Simulation summary

SrLa2ZnO5 in No. 130 by r²SCAN => net spin moment 0.00 μB/atom
tulameenite (FePt2Cu) by r²SCAN => net spin moment 0.00 μB/atom
Mn2RuP3 in No. 62 by r²SCAN => net spin moment 0.00 μB/atom
YAuO2 in No. 166 by r²SCAN => net spin moment 0.00 μB/atom
V3As2Se3 in P1 by HSE06+D3 => net spin moment 0.00 μB/atom
Au2Al3Si5 in No. 13 by r²SCAN => net spin moment 0.00 μB/atom
FeCoAs in No. 216 by r²SCAN => net spin moment 1.33 μB/atom
WOSe in No. 61 by r2SCAN+rVV10 => net spin moment 0.00 μB/atom
Sc2CrN3 in No. 164 by r²SCAN => net spin moment 0.00 μB/atom
Mg3Ru2 in No. 213 by r²SCAN => net spin moment 0.00 μB/atom
BiSeO2 in No. 7 by r2SCAN+rVV10 => net spin moment 0.00 μB/atom
Ca2Al2O5 in Ima2 by r²SCAN => net spin moment 0.00 μB/atom
CaMg3Cd2Bi4 in No. 12 by r2SCAN+rVV10 => net spin moment 0.00 μB/atom
Au2WSiTe5 in No. 1 by r2SCAN+rVV10 => net spin moment 0.00 μB/atom
Fe11Co2Rh3 in Pm-3m by r²SCAN => net spin moment 2.36 μB/atom
CaMn3Ge in No. 191 by r²SCAN => net spin moment 0.00 μB/atom